Computed values

| Formula | Symmetry | Method | Energy of formation [eV per atom] |
|---|---|---|---|
| SnCs2Te4 | C2/m | r2SCAN+rVV10 | -0.74 |
| Ta3TiSi2 | Cmmm | DFT (PBEsol) | -0.65 |
| Ni4GaGe3 | Pm | DFT (PBEsol) | -0.37 |
| lithium orthotitanate (Li4TiO4) | Cmcm | hybrid DFT (HSE06) | -2.49 |
| Mg25Cs2H52 | I-42m | r2SCAN+rVV10 | -0.27 |
| Be3MgS4 | P63mc | hybrid DFT (HSE06) | -1.23 |
| barium zinc orthosilicate (BaZnSiO4) | P63 | DFT (r2SCAN) | -2.79 |
| AuTlS2 | P4212 | hybrid DFT (HSE06) | -0.18 |
| MgGa2Hf2Se8 | P-3m1 | r2SCAN+rVV10 | -1.20 |
| Zn2Ru2Ti | I4/mmm | DFT (r2SCAN) | -0.33 |
| NaGeB3 | Amm2 | r2SCAN+rVV10 | -0.14 |
| Al2Be2CaN4 | P4/m | DFT (r2SCAN) | -1.37 |